Computed values

orthorhombic (Pca2_1) HfO2(001) ferroelectric capacitor with Mo(110) electrodes at zero bias, 8 cation planes thick, bcc Mo strained to fit the film, abrupt single-domain model, polarization counted from cubic fluorite, with 1 O removed for each outermost cation at its top interface, polarized away from the top interface
functional: r2SCAN+rVV10
remark: not checked against measurements
top-contact Schottky barrier for electrons minus that of the stoichiometric contact: -0.28 eV